monoclinic Pd7Ga2 in No. 12 by GGA-PBE -> ρ_calc 10.80 g/cm^3, signed distance to the hull of all other phases (positive above) 30 meV/atom, cohesive energy per atom 3.88 eV/atom, density of states at the Fermi energy 0.46 per eV per atom
MgMn2Ni3Si3 in Pnma by r²SCAN -> E_form -0.5 eV/atom
tetragonal CsFe2O4 in No. 82 by r²SCAN -> site magnetic moment (max.) 3.45 μB, saturation magnetization 0.09 T, energy of the lowest non-ferromagnetic order relative to the ferromagnetic state -291 meV per magnetic atom
orthorhombic MnFeO4 in No. 31 by r2SCAN+U -> atomic volume 10 A^3/atom